[MACE-MPA-0+D3(BJ) (machine-learned potential)] Sn₂ZrS₅Se (space group P3m1, #156): lowest Γ-point phonon frequency excluding acoustic modes (imaginary reported as negative) = 25.00 1/cm
[r2SCAN] CsRbV2N4 (space group F-43m), -1% uniaxial strain along [110]: lowest Γ-point phonon frequency excluding acoustic modes (imaginary reported as negative) = 39.40 1/cm